Computed values

monoclinic SiC3 (space group Cm) | DFT-PBEsol | mixing energy relative to Si and C in the C2/m structure 486.1 meV/atom
monoclinic SiC (space group Cm) | PET-OMAD-S (machine-learned potential) | mixing energy relative to Si and C in the C2/m structure -128.9 meV/atom